Simulation summary

## TiN (titanium(III) nitride) [Fm-3m], Sn dissolved, element-rich limits at μi = μi(pure element) or where a vacancy formation energy reaches zero, other compounds neglected
RPBE on r2SCAN geometries results
remark: not checked against measurements
activation energy for interstitial diffusion at equilibrium under Ti-rich conditions, referenced to the most stable site: 10.28 eV
activation energy for interstitial diffusion at equilibrium under N-rich conditions, referenced to the most stable site: 12.05 eV

## Hf (hafnium metal) [P6₃/mmc], Ir dissolved
optB86b-vdW on r2SCAN geometries results
remark: the same calculation in r2SCAN missed its lab check; this route is in doubt
Q_int (equilibrium, from the most stable site): 2.04 eV

## IrSi (iridium monosilicide) [Pnma], Co dissolved, element-rich limits at μi = μi(pure element) or where a vacancy formation energy reaches zero, other compounds neglected
r2SCAN meta-GGA results
remark: not checked against measurements
activation energy for interstitial diffusion at equilibrium under Ir-rich conditions, referenced to the most stable site: 2.50 eV
activation energy for interstitial diffusion at equilibrium under Si-rich conditions, referenced to the most stable site: 3.96 eV

## ZrSi₂ (zirconium disilicide) [Cmcm], Cr dissolved, element-rich limits at μi = μi(pure element) or where a vacancy formation energy reaches zero, other compounds neglected
RPBE on r2SCAN geometries results
remark: not checked against measurements
activation energy for interstitial diffusion at equilibrium under Zr-rich conditions, referenced to the most stable site: 3.40 eV
activation energy for interstitial diffusion at equilibrium under Si-rich conditions, referenced to the most stable site: 3.40 eV

## Mo₂C (molybdenum hemicarbide) [Pbcn], Cd dissolved, element-rich limits at μi = μi(pure element) or where a vacancy formation energy reaches zero, other compounds neglected
PBEsol on r2SCAN geometries results
remark: not checked against measurements
activation energy for interstitial diffusion at equilibrium under Mo-rich conditions, referenced to the most stable site: 5.28 eV
activation energy for interstitial diffusion at equilibrium under C-rich conditions, referenced to the most stable site: 5.58 eV

## TiSi₂ (titanium disilicide) [Cmcm], Au dissolved, element-rich limits at μi = μi(pure element) or where a vacancy formation energy reaches zero, other compounds neglected
r2SCAN meta-GGA results
remark: not checked against measurements
activation energy for interstitial diffusion at equilibrium under Ti-rich conditions, referenced to the most stable site: 5.93 eV
activation energy for interstitial diffusion at equilibrium under Si-rich conditions, referenced to the most stable site: 5.22 eV

## V₂N (divanadium nitride) [P-31m], Mg dissolved, element-rich limits at μi = μi(pure element) or where a vacancy formation energy reaches zero, other compounds neglected
PBEsol on r2SCAN geometries results
remark: not checked against measurements
activation energy for interstitial diffusion at equilibrium under V-rich conditions, referenced to the most stable site: 5.91 eV
activation energy for interstitial diffusion at equilibrium under N-rich conditions, referenced to the most stable site: 7.60 eV

## CoSi₂ (cobalt disilicide) [Fm-3m], Ir dissolved, element-rich limits at μi = μi(pure element) or where a vacancy formation energy reaches zero, other compounds neglected
RPBE on r2SCAN geometries results
remark: not checked against measurements
activation energy for interstitial diffusion at equilibrium under Co-rich conditions, referenced to the most stable site: 2.73 eV
activation energy for interstitial diffusion at equilibrium under Si-rich conditions, referenced to the most stable site: 3.31 eV

## Ta (elemental tantalum) [P4₂/mnm], Pd dissolved
optB86b-vdW on r2SCAN geometries results
remark: the same calculation in r2SCAN missed its lab check
Q_int (equilibrium, from the most stable site): 4.38 eV

## VN (vanadium(III) nitride) [P-6m2], Na dissolved, element-rich limits at μi = μi(pure element) or where a vacancy formation energy reaches zero, other compounds neglected
optB86b-vdW on r2SCAN geometries results
remark: not checked against measurements; a structure wasn't relaxed in its final electronic state; this route is in doubt
activation energy for interstitial diffusion at equilibrium under V-rich conditions, referenced to the most stable site: 6.57 eV
activation energy for interstitial diffusion at equilibrium under N-rich conditions, referenced to the most stable site: 9.30 eV

## W2C [P-31m], dissolved Pd, rich limits set by the pure elements or spontaneous vacancies, ignoring other compounds
RPBE on r2SCAN geometries results
remark: not checked against measurements
activation energy for interstitial diffusion at equilibrium under W-rich conditions, referenced to the most stable site: 4.81 eV
activation energy for interstitial diffusion at equilibrium under C-rich conditions, referenced to the most stable site: 4.86 eV

## Nb₄N₃ [I4/mmm], Na dissolved, element-rich limits at μi = μi(pure element) or where a vacancy formation energy reaches zero, other compounds neglected
RPBE on r2SCAN geometries results
remark: not checked against measurements
activation energy for interstitial diffusion at equilibrium under Nb-rich conditions, referenced to the most stable site: 8.49 eV
activation energy for interstitial diffusion at equilibrium under N-rich conditions, referenced to the most stable site: 9.87 eV

## Ni₃Si (trinickel silicide) [Pm-3m], Cr dissolved, element-rich limits at μi = μi(pure element) or where a vacancy formation energy reaches zero, other compounds neglected
PBEsol on r2SCAN geometries results
remark: not checked against measurements
activation energy for interstitial diffusion at equilibrium under Ni-rich conditions, referenced to the most stable site: 4.84 eV
activation energy for interstitial diffusion at equilibrium under Si-rich conditions, referenced to the most stable site: 4.81 eV

## TiB₂ (titanium diboride) [P6/mmm], Pt dissolved, element-rich limits at μi = μi(pure element) or where a vacancy formation energy reaches zero, other compounds neglected
optB86b-vdW on r2SCAN geometries results
remark: not checked against measurements; may not be converged with the cell's size; this route is in doubt
activation energy for interstitial diffusion at equilibrium under Ti-rich conditions, referenced to the most stable site: 7.88 eV
activation energy for interstitial diffusion at equilibrium under B-rich conditions, referenced to the most stable site: 9.23 eV

## ZrC (zirconium(IV) carbide) [Fm-3m], Re dissolved, element-rich limits at μi = μi(pure element) or where a vacancy formation energy reaches zero, other compounds neglected
r2SCAN meta-GGA results
remark: not checked against measurements
activation energy for interstitial diffusion at equilibrium under Zr-rich conditions, referenced to the most stable site: 6.95 eV
activation energy for interstitial diffusion at equilibrium under C-rich conditions, referenced to the most stable site: 8.09 eV

## Pd₂Si (dipalladium silicide) [P-62m], Sn dissolved, element-rich limits at μi = μi(pure element) or where a vacancy formation energy reaches zero, other compounds neglected
optB86b-vdW on r2SCAN geometries results
remark: not checked against measurements; a lower, disordered structure isn't counted; this route is in doubt
activation energy for interstitial diffusion at equilibrium under Pd-rich conditions, referenced to the most stable site: 5.01 eV
activation energy for interstitial diffusion at equilibrium under Si-rich conditions, referenced to the most stable site: 2.99 eV